DFT results

According to ωB97M-V//r²SCAN+rVV10, the reaction O-H* + MoOCl4 → O-MoOCl3* + HCl on amorphous SiO2 with 4.1 OH per nm² (1.45 nm² cell) (remark: not checked against measurements; one patch of a glass that a learned potential made; the slab has a lower form) has a reaction energy before product desorption, relative to the separated reactants of -0.42 eV, a reaction energy between isolated reactants and isolated products of -0.06 eV, a ΔE_rxn (separated reactants → separated products, surface annealed) of -0.63 eV and a desorption energy E_des of the gas-phase product of 0.36 eV.
At the optB88-vdW//rev-vdW-DF2 level, the CH₃N(C)CH₂C(CH₂)O* + O* → CH₃N(C)CH₂C(CH)O* + OH* step on the (111) surface of Ni (remark: not checked against measurements) shows a ΔE_rxn (species adsorbed separately) of 0.27 eV.
According to ωB97M-V//r²SCAN+rVV10, the reaction Zn* + NbCl5(g) → [1 Nb in Zn's place, with 3 Cl adsorbed]* + ZnCl2(g) at a top Zn atom (originally bonded to 3 O) on clean wurtzite ZnO(10-10) surface (1.34 nm² slab cell) (remark: not checked against measurements) has a reaction energy of the conversion of -4.48 eV.
At the HSE06 level, Zr₂Ni₂Sn (P4₂/mnm, No. 136) (DFT-r2SCAN optimised crystal structure) shows an average carrier speed at the Fermi level of 3.24 ×10⁵ m/s.
At the r²SCAN-D4//ωB97X-D3(BJ) level, gaseous SiCpCl (name: chloro(cyclopentadienyl)silicon) (remark: not checked against measurements) shows a vertical ionization potential of 8.70 eV, an AIE of 7.85 eV, an adiabatic electron affinity (anion optimises to a rearranged structure) of 0.66 eV and a vertical detachment energy of the rearranged negative ion of 1.43 eV.
At the r2SCAN level, an O atom (bonded to 2 Ga and 1 Zn; 2.48 Å from the defect) at an O vacancy holding one H (charge -1; as H on metal; the missing O was bonded to 1 In and 2 Ga; nearest metals Zn at 1.7 Å, In at 1.8 Å, In at 2.3 Å, In at 2.4 Å and Ga at 3.5 Å) in In-Ga-Zn oxide (amorphous, 4:1:1 metal atomic ratio) (remark: not checked against measurements; a learned potential made the glass; metals trap two of the electrons, and in HSE06 such forms are almost never as stable as charge +1; without the cell's charged background, about 0.2 eV higher per unit of positive charge; with the core hole its sign may differ) shows an initial-state chemical shift of the O 1s binding energy from its mean in the defect-free film of 0.14 eV and an initial-state O 1s core-level shift (CLS) from the same atom's binding energy in the pristine structure of -0.14 eV.
At the harmonic transition-state theory on r²SCAN+rVV10//rev-vdW-DF2 level, the decomposition of surface-bound Ti(C₂H₄)F₃ to surface-bound TiF₃ and C₂H₄ on aluminum-terminated Al₃Ti(110) (remark: the same calculation in rev-vdW-DF2 missed its lab check on barriers) shows a log10(k1/s⁻¹), forward step, T = 200 °C of 3.1, a log10(k1/s⁻¹), forward step, T = 300 °C of 4.8 and a log10(k1/s⁻¹), forward step, T = 400 °C of 6.1.
At the DD-r²SCAN + one-dimensional multiphonon theory with HSE06 coupling level, the point defect Oᵢ in bixbyite In₂O₃ (Ia-3, No. 206) (spin state with total moment 1 μB for defect charge -1 and 0 μB for defect charge -2) (remark: one charge is never the lowest (negative U); the host also self-traps holes; from an extrapolated curve; other routes probably dominate; such values missed their lab check badly, and real capture can be far faster) shows a direct nonradiative multiphonon hole capture cross section at T = 300 K, initial charge state -2 of 4.6e-19 cm².